## high-temperature clinoenstatite (MgSiO3) in C2/c, -0.75% biaxial strain in the (001) plane
rigid-ion Morse (force field) results
energy difference ΔE with respect to the unstrained lattice: 0.605 meV atom⁻¹
mean in-plane stress (negative in compression): -1.196 GPa

## BaSrHf2O6 in P4/mmm, uniaxial ε_[110] = +2%, ε_⊥ = 0
RPBE results
energy difference ΔE with respect to the unstrained lattice: 4.446 meV atom⁻¹
tension-positive uniaxial stress: 5.163 GPa

## InAlN2 in P3m1, +4.5% biaxial strain in the (0001) plane, other dimensions held
DFT-PBEsol results
energy difference ΔE with respect to the unstrained lattice: 54.24 meV atom⁻¹
mean in-plane stress (negative in compression): 13.75 GPa

## CoPtNi in Imm2, +1% biaxial strain parallel to (001)
EAM (force field) results
energy difference ΔE with respect to the unstrained lattice: 1.995 meV atom⁻¹
mean in-plane stress (negative in compression): 2.685 GPa

## Fe5Ni in Cmmm, [100], [010] shear strain component = +4.5%
PET-OMat-S (machine-learned potential) results
energy difference ΔE with respect to the unstrained lattice: 3.023 meV atom⁻¹
τ_shear: 1.873 GPa

## WMoSi4 in C2/m, -2% uniaxial deformation along [100]
DFT-PBEsol results
energy difference ΔE with respect to the unstrained lattice: 8.765 meV atom⁻¹
tension-positive uniaxial stress: -10.53 GPa

## Na2H2OTe in Pm, uniaxial ε_[010] = -3%, ε_⊥ = 0
MACE-MPA-0 (machine-learned potential) results
energy difference ΔE with respect to the unstrained lattice: 2.402 meV atom⁻¹
tension-positive uniaxial stress: -1.417 GPa

## ReTe2 in Pa-3, +0.8% biaxial strain in the (110) plane
CHGNet 0.3.0 (machine-learned potential) results
energy difference ΔE with respect to the unstrained lattice: 1.417 meV atom⁻¹
mean in-plane stress (negative in compression): 1.230 GPa

## Ba2TiSnO6 in P4/mmm, -0.8% biaxial strain in the (100) plane
DFT (r2SCAN) results
energy difference ΔE with respect to the unstrained lattice: 1.848 meV atom⁻¹
mean in-plane stress (negative in compression): -2.799 GPa

## Cu2O (cuprous oxide) in Pn-3m, -1.5% uniaxial deformation along [111]
DFT-PBEsol results
energy difference ΔE with respect to the unstrained lattice: 0.130 meV atom⁻¹
tension-positive uniaxial stress: -0.123 GPa

## MgZnO2 in P3m1, -0.75% biaxial strain in the (0001) plane
PET-OMAD-S (machine-learned potential) results
energy difference ΔE with respect to the unstrained lattice: 0.825 meV atom⁻¹
mean in-plane stress (negative in compression): -1.530 GPa

## CuBiSCl2 in Cmcm, +1% uniaxial deformation along [100]
DFT (LDA) results
energy difference ΔE with respect to the unstrained lattice: 0.276 meV atom⁻¹
tension-positive uniaxial stress: 0.434 GPa

## YNbN2S in P-6m2, uniaxial ε_[0001] = +1%, ε_⊥ = 0
DFT-PBE results
energy difference ΔE with respect to the unstrained lattice: 0.897 meV atom⁻¹
tension-positive uniaxial stress: 2.113 GPa

## MnBi2Se2Te2 in R3m, -1% biaxial strain in the (0001) plane
MACE-MPA-0+D3(BJ) (machine-learned potential) results
energy difference ΔE with respect to the unstrained lattice: 1.159 meV atom⁻¹
mean in-plane stress (negative in compression): -0.661 GPa

## MnFe2CoNi8 in C2/m, -1% uniaxial deformation along [100]
MEAM (force field) results
energy difference ΔE with respect to the unstrained lattice: 0.809 meV atom⁻¹
tension-positive uniaxial stress: -2.310 GPa

## BaZnF4 (barium zinc fluoride) in Cmc21, -0.5% uniaxial deformation along [100]
DFT (r2SCAN) results
energy difference ΔE with respect to the unstrained lattice: 0.094 meV atom⁻¹
tension-positive uniaxial stress: -0.408 GPa

## ScPb2TaO6 in Amm2, +4.5% biaxial strain in the (100) plane
DFT-PBE results
remark: doubtful
energy difference ΔE with respect to the unstrained lattice: 19.43 meV atom⁻¹

## Hf4Sn2SiGeO16 in P-4m2, -1.6% uniaxial deformation along [110]
DFT (r2SCAN) results
energy difference ΔE with respect to the unstrained lattice: 1.159 meV atom⁻¹
tension-positive uniaxial stress: -1.766 GPa

## Mg4Ir10CoNiB4 in P4/m, -3.6% biaxial strain parallel to (001)
MACE-MPA-0 (machine-learned potential) results
energy difference ΔE with respect to the unstrained lattice: 36.41 meV atom⁻¹
mean in-plane stress (negative in compression): -12.49 GPa

## GaAl7N8 in Pmm2, +1.5% uniaxial strain along [001]
DFT-PBEsol results
energy difference ΔE with respect to the unstrained lattice: 1.301 meV atom⁻¹
tension-positive uniaxial stress: 2.733 GPa

## InAlPSb in R3m, -2.4% biaxial strain parallel to (0001)
DFT-PBEsol results
energy difference ΔE with respect to the unstrained lattice: 10.44 meV atom⁻¹
mean in-plane stress (negative in compression): -2.492 GPa

## WSeTe, sheet, +1.5% uniaxial strain along a shortest lattice vector
PET-OMat-S (machine-learned potential) results
energy difference ΔE with respect to the unstrained lattice: 1.834 meV atom⁻¹
uniaxial stress (tension positive): 1.102 N/m

## NiFe in R-3m, -1.6% biaxial strain parallel to (0001)
DFT-PBE results
remark: doubtful
energy difference ΔE with respect to the unstrained lattice: 6.895 meV atom⁻¹

## GaAlAsSb in R3m, -2% biaxial strain in the (0001) plane
PET-OMat-S (machine-learned potential) results
energy difference ΔE with respect to the unstrained lattice: 7.807 meV atom⁻¹
mean in-plane stress (negative in compression): -2.371 GPa

## Cs2Ag4Cl4IBr in Pm, -1.6% uniaxial deformation along [001]
CHGNet 0.3.0 (machine-learned potential) results
energy difference ΔE with respect to the unstrained lattice: 0.088 meV atom⁻¹
tension-positive uniaxial stress: -0.047 GPa

## SnSi2Ge3 in I-4m2, [100], [001] shear strain component = +3.6%
DFT-PBE results
energy difference ΔE with respect to the unstrained lattice: 5.234 meV atom⁻¹
τ_shear: 1.881 GPa

## Fe8Co7Ni in P4/mmm, -2% biaxial strain parallel to (001)
EAM (force field) results
energy difference ΔE with respect to the unstrained lattice: 3.219 meV atom⁻¹
mean in-plane stress (negative in compression): -2.198 GPa

## HfZrSe4 in I-4m2, +3% uniaxial deformation along [001]
DFT-PBE results
energy difference ΔE with respect to the unstrained lattice: 1.811 meV atom⁻¹
tension-positive uniaxial stress: 0.711 GPa

## CuSnO2 in P4mm, uniaxial ε_[100] = +3%, ε_⊥ = 0
DFT (LDA) results
remark: doubtful
energy difference ΔE with respect to the unstrained lattice: 7.775 meV atom⁻¹

## VMoO5, sheet, +2% uniaxial strain in its plane, at right angles to a shortest lattice vector, other dimensions held
DFT (r2SCAN) results
energy difference ΔE with respect to the unstrained lattice: 3.270 meV atom⁻¹
uniaxial stress (tension positive): -0.906 N/m

## Ba3CdTa2O9 (barium cadmium tantalate) in P-3m1, +0.75% biaxial strain parallel to (0001)
SevenNet-0 (machine-learned potential) results
energy difference ΔE with respect to the unstrained lattice: 1.188 meV atom⁻¹
mean in-plane stress (negative in compression): 1.671 GPa

## NiSi3P4 in I-42m, +4.5% uniaxial deformation along [110]
DFT (LDA) results
energy difference ΔE with respect to the unstrained lattice: 16.30 meV atom⁻¹
tension-positive uniaxial stress: 6.602 GPa